Simulation summary

We ran DFT (PBEsol) on selenium substituting for aluminum (site 1 of 2) in Al4SrO7 (space group C2/c, monoclinic) (1 in every 8 substituted) (remark: doubtful) and found that its calculated widest gap near the Fermi level is 1.193 eV. Measurements on Al4SrO7 (C2/c) find an optical gap of 5.11 eV (powder, doped with 15% Dy3+, combustion synthesis, UV absorption).
When a (010) slab of AgScF4 (space group P2_1/c, monoclinic) (12.9 Å thick film) is calculated with DFT (PBEsol), the ionization potential is 6.51 eV.